Simulation summary

We ran PET-MAD-S 1.6 (machine-learned potential) on BiPtBa in #194 and found that its volume is 31.7 Å³ per atom.
We ran r²SCAN+D3(BJ)-ATM on the SnPd2Ca (10-10) surface in #194 (3.9 Å thick layer) and found that its work function is 3.37 eV.
We ran r2SCAN on the neutral V_Ge defect in Ru2BaGe2 in #70 (30-atom simulation cell) and found that its mean outward shift of the defect site's first shell of neighbours is -0.163 Å and its largest shift of a host atom is 0.214 Å.
When CuAg9 in #123 is calculated with PET-OMAD-S (machine-learned potential), the lowest optical phonon at the zone centre (negative if imaginary) is 38.45 cm⁻¹.
When the Ni_Pt defect in AgPtZr4 in #123 (1/4 substitution) is calculated with HSE06, the substitution energy is 1.64 eV.
We ran r2SCAN on Cr2WTiN2 in #99 and found that its lattice constant a is 2.939 Å, its lattice constant c is 7.216 Å, its density is 9.686 g/cm³, its mean distance to the nearest neighbour is 2.040 Å and its shortest distance between two atoms is 1.995 Å.
When Ru substituting for Co (site 1 of 3) in Co3NiAl3 in R3m (8.33% Ru) is calculated with PBEsol (remark: doubtful), the net spin moment of the cell is 12.89 μB.
When the SnMgO3 (11-20) surface in #161 (7.9 Å thick layer) is calculated with HSEsol, the calculated band gap is 2.71 eV. Measurements on SnMgO3 (phase not stated) find an optical gap of 3.38 eV (film, direct allowed, spray-deposited from 1:1 Mg:Sn solution, annealed at 500 C, Tauc plot).